NiCo (Pnma) / r²SCAN / optical dielectric constant (real part, 633 nm): -15 / imaginary part of the dielectric constant at a wavelength of 633 nm: 30
Al4Pt3La2Si (P-4m2) / r²SCAN / optical dielectric constant (real part, 633 nm): -2.7 / imaginary part of the dielectric constant at a wavelength of 633 nm: 17
MgNiIrSn (F-43m) / r²SCAN / optical dielectric constant (real part, 633 nm): -0.60 / imaginary part of the dielectric constant at a wavelength of 633 nm: 13
Y6Se3S2 (R-3m) / r2SCAN+rVV10 / optical dielectric constant (real part, 633 nm): -6.6 / imaginary part of the dielectric constant at a wavelength of 633 nm: 5.7
AuCuBa2 (Pmc21) / r²SCAN / optical dielectric constant (real part, 633 nm): -5.8 / imaginary part of the dielectric constant at a wavelength of 633 nm: 12
Sc4NCl6 (Pbam) / r²SCAN / optical dielectric constant (real part, 633 nm): 4.6 / imaginary part of the dielectric constant at a wavelength of 633 nm: 7.7
Mo2Rh4Pt3 (C2/m) / r²SCAN / optical dielectric constant (real part, 633 nm): -17 / imaginary part of the dielectric constant at a wavelength of 633 nm: 43
Ti2WCu (Fm-3m) / r²SCAN / optical dielectric constant (real part, 633 nm): -7.1 / imaginary part of the dielectric constant at a wavelength of 633 nm: 32
In2Zn2MgSr (P-3m1) / r²SCAN / optical dielectric constant (real part, 633 nm): -6.7 / imaginary part of the dielectric constant at a wavelength of 633 nm: 31
Al3Au3Y (P21/m) / r²SCAN / optical dielectric constant (real part, 633 nm): 0.39 / imaginary part of the dielectric constant at a wavelength of 633 nm: 16
Ca2Ir2GaGe3 (Cm) / r²SCAN / optical dielectric constant (real part, 633 nm): -0.36 / imaginary part of the dielectric constant at a wavelength of 633 nm: 14
Ti2NbCu2Zn5 (P4/mbm) / r²SCAN / optical dielectric constant (real part, 633 nm): -2.7 / imaginary part of the dielectric constant at a wavelength of 633 nm: 26
In3Mn2Hf3 (P-62m) / r²SCAN / optical dielectric constant (real part, 633 nm): -1.4 / imaginary part of the dielectric constant at a wavelength of 633 nm: 19
Ga5Pd2Mg5 (C2/m) / r²SCAN / optical dielectric constant (real part, 633 nm): -14 / imaginary part of the dielectric constant at a wavelength of 633 nm: 22
GaAgMgSc (F-43m) / r²SCAN / optical dielectric constant (real part, 633 nm): -1.1 / imaginary part of the dielectric constant at a wavelength of 633 nm: 13
HfSb2 (P4/nmm) / r²SCAN / optical dielectric constant (real part, 633 nm): 9.2 / imaginary part of the dielectric constant at a wavelength of 633 nm: 30
Rh2NbCa (P4/mmm) / r²SCAN / optical dielectric constant (real part, 633 nm): 10 / imaginary part of the dielectric constant at a wavelength of 633 nm: 18
Ti4C2S (Cmcm) / r²SCAN / optical dielectric constant (real part, 633 nm): -0.23 / imaginary part of the dielectric constant at a wavelength of 633 nm: 18
Ca3Ga3Al (C2/m) / r²SCAN / optical dielectric constant (real part, 633 nm): -1.1 / imaginary part of the dielectric constant at a wavelength of 633 nm: 18
SnZnRu2 (Fm-3m) / r²SCAN / optical dielectric constant (real part, 633 nm): 6.1 / imaginary part of the dielectric constant at a wavelength of 633 nm: 8.9
Pd4BiSb (C2/m) / r²SCAN / optical dielectric constant (real part, 633 nm): -4.8 / imaginary part of the dielectric constant at a wavelength of 633 nm: 15
LiHg2I (Cmcm) / r2SCAN+rVV10 / optical dielectric constant (real part, 633 nm): -0.43 / imaginary part of the dielectric constant at a wavelength of 633 nm: 15
PdRuW (Cmcm) / r²SCAN / optical dielectric constant (real part, 633 nm): 2.4 / imaginary part of the dielectric constant at a wavelength of 633 nm: 38
Ir3TiHf2 (Immm) / r²SCAN / optical dielectric constant (real part, 633 nm): 11 / imaginary part of the dielectric constant at a wavelength of 633 nm: 21